First-principles data

Calculations on the band of the O-C stretch of CH3 bonded to O (one mode per cell) at the reacting site after the step O-H* + Hf(MeCp)2Me(OMe) → O-Hf(MeCp)Me(OMe)* + MeCpH on α-cristobalite SiO2(101) with 4.9 single silanols per nm² (1.6 nm² cell) with rev-vdW-DF2 (remark: the product may have lower forms) yield a mean length of the stretching bonds of 1.420 Å.